Computed values

[HISS] GaN, vacancy-Sc pair (V_N–Sc_Ga), spin state with total moment 1 μB for defect charge 0 and 2 μB for defect charge -1 (remark: the spin is unsure): mass-weighted displacement ΔQ between the charge states (0/-1) = 2.18 amu^½ Å, largest displacement of an atom between the charge states (0/-1) = 0.12 Å